Simulation summary

| Crystal | Space group | Method | Shear elastic modulus [GPa] | Young's modulus (Y) [GPa] | Poisson's ratio | ρ [g/cc] | Bulk modulus B [GPa] | Elastic anisotropy index Aᵁ | experiment |
|---|---|---|---|---|---|---|---|---|---|
| C<sub>14</sub>H<sub>22</sub>Cu<sub>3</sub>O<sub>16</sub>S<sub>2</sub> | No. 2 | r²SCAN+rVV10 | 6.6 | 17.8 | 0.35 | 2.09 | 18.4 | 3.4 | - |
| In<sub>7</sub>Sr<sub>11</sub> | No. 225 | r²SCAN | 16.7 | 41.1 | 0.23 | 4.15 | 25.7 | 0.04 | - |
| AsTe<sub>5</sub>Ti<sub>4</sub> | No. 12 | r²SCAN | 36.3 | 88.7 | 0.22 | 6.16 | 53.0 | 0.23 | - |
| CrF<sub>8</sub>In<sub>2</sub>Ti | No. 2 | r²SCAN+U+rVV10 | 23.5 | 59.4 | 0.26 | 4.66 | 41.4 | 2.3 | - |
| C15 Co<sub>2</sub>Ti | No. 227 | r²SCAN | 79.6 | 208 | 0.31 | 7.36 | 178 | 0.52 | - |
| Br<sub>2</sub>NpO<sub>2</sub> | No. 139 | r²SCAN+rVV10 | 25.7 | 63.8 | 0.24 | 5.53 | 21.7 | 10 | - |
| Ta<sub>4</sub>Zr | No. 87 | r²SCAN | 51.6 | 140 | 0.36 | 14.3 | 167 | 0.03 | - |
| B<sub>4</sub>Ni<sub>2</sub>Ta | No. 71 | r²SCAN | 145 | 372 | 0.28 | 9.45 | 284 | 0.68 | - |
| SrNb2O6 | P21/c | r²SCAN | 62.3 | 159 | 0.28 | 5.14 | 118 | 0.28 | density 5.11 g/cm³ (monoclinic, 298 K) |
| Ni6GaAs | P4/mmm | r²SCAN | 88.9 | 233 | 0.31 | 9.31 | 208 | 0.33 | - |
| n = 2 Ruddlesden–Popper O<sub>7</sub>Sr<sub>3</sub>Ti<sub>2</sub> | - | r²SCAN | 92.7 | 232 | 0.25 | 5.04 | 154 | 0.05 | - |
| Nb<sub>7</sub>Ta | No. 139 | r²SCAN | 29.6 | 84.2 | 0.42 | 9.57 | 178 | 1.7 | - |
| La<sub>6</sub>S<sub>3</sub>Se<sub>2</sub>Si | No. 12 | r²SCAN+rVV10 | 41.8 | 106 | 0.27 | 5.70 | 77.0 | 1.8 | - |
| BiLa<sub>4</sub>Sb<sub>2</sub> | No. 122 | r²SCAN+rVV10 | 28.5 | 71.5 | 0.25 | 7.25 | 48.4 | 0.29 | - |
| Y3AuIn3Ge2 | P-62m | r²SCAN | 27.0 | 72.7 | 0.35 | 7.70 | 78.3 | 0.82 | - |
| O<sub>14</sub>SnTi<sub>3</sub>Y<sub>4</sub> | No. 166 | r²SCAN | 108 | 274 | 0.27 | 5.31 | 198 | 0.06 | - |
| CuMgScSe<sub>3</sub> | No. 11 | r²SCAN | 15.7 | 43.4 | 0.38 | 5.01 | 61.1 | 21 | - |
| CuGe<sub>2</sub>PtY | No. 119 | r²SCAN | 44.9 | 120 | 0.34 | 9.33 | 124 | 0.29 | - |
| Ag<sub>10</sub>SrZn<sub>2</sub> | No. 69 | r²SCAN | 23.1 | 63.5 | 0.37 | 8.90 | 83.7 | 0.96 | - |
| Ag<sub>3</sub>Mg<sub>4</sub>Pd<sub>2</sub> | No. 164 | r²SCAN | 21.5 | 59.6 | 0.38 | 6.91 | 85.8 | 17 | - |
| CrP3O9 | P21/c | r²SCAN+U | 41.4 | 99.2 | 0.20 | 2.50 | 53.5 | 0.50 | - |
| La4ScMg5 | P4/mmm | r²SCAN | 20.6 | 52.0 | 0.26 | 4.03 | 36.3 | 3.5 | - |
| Ag<sub>4</sub>AlGa<sub>3</sub>Sr<sub>2</sub> | No. 115 | r²SCAN | 24.2 | 64.3 | 0.33 | 6.42 | 61.6 | 0.49 | - |
| SrZrSiO5 | C2/c | r²SCAN | 55.8 | 145 | 0.30 | 4.41 | 113 | 2.4 | - |